Simulation summary

Within DFT-PBE, Pb4HfZr3O12 in I4mm (remark: doubtful: it includes the strain energy of another functional's geometry) is found to have a ΔH_mix relative to PbHfO₃ (P4mm) and PbZrO₃ (P4mm) of 1.039 meV/atom.